First-principles data

According to a calculation of effective masses (r2SCAN on HSE06's structure, without spin-orbit coupling), SrCaO2 (space group R-3m) has a depth of the highest opposite-spin valence state below the valence band maximum of 0.00 eV.
According to r2SCAN+D4, ScTeI (space group Pmmn) has a depth of the highest opposite-spin valence state below the valence band maximum of 0.00 eV.
At the r2SCAN+D4 level, IrTe6I3 (space group R-3c) shows a depth of the highest opposite-spin valence state below the valence band maximum of 0.00 eV.
At the a calculation of effective masses (r2SCAN on HSE06's structure, without spin-orbit coupling) level, YSnSbO6 (space group Pna21) shows a depth of the highest opposite-spin valence state below the valence band maximum of 0.00 eV.
At the a calculation of effective masses (r2SCAN on HSE06's structure, without spin-orbit coupling) level, In2O2(CO3) (space group #8) shows a depth of the highest opposite-spin valence state below the valence band maximum of 0.00 eV.
At the a calculation of effective masses (r2SCAN on HSE06+D3's structure, without spin-orbit coupling) level, LaHgI5 (space group C2/m) shows a depth of the highest opposite-spin valence state below the valence band maximum of 0.00 eV.
According to a calculation of effective masses (r2SCAN on HSE06's structure, without spin-orbit coupling), InSiS (space group R-3m) has a depth of the highest opposite-spin valence state below the valence band maximum of 0.00 eV and a mean m* of the heavier charge carrier (r²SCAN) of 0.67 m0.
According to a calculation of effective masses (r2SCAN on HSE06's structure, without spin-orbit coupling), BiGaTeO6 (space group #163) has a depth of the highest opposite-spin valence state below the valence band maximum of 0.00 eV.
At the a calculation of effective masses (r2SCAN on HSE06's structure, without spin-orbit coupling) level, NaCuZrSe3 (space group Cmcm) shows a depth of the highest opposite-spin valence state below the valence band maximum of 0.00 eV and a mean m* of the heavier charge carrier (r²SCAN) of 0.65 m0.
According to a calculation of effective masses (r2SCAN on HSE06's structure, without spin-orbit coupling), Ba2CdWO6 (space group #87) has a depth of the highest opposite-spin valence state below the valence band maximum of 0.00 eV.
At the a calculation of effective masses (r2SCAN on HSE06's structure, without spin-orbit coupling) level, YAuO2 (space group P63/mmc) shows a depth of the highest opposite-spin valence state below the valence band maximum of 0.00 eV.
According to a calculation of effective masses (r2SCAN on HSE06+D3's structure, without spin-orbit coupling), CuSH (space group #164) has a depth of the highest opposite-spin valence state below the valence band maximum of 0.00 eV.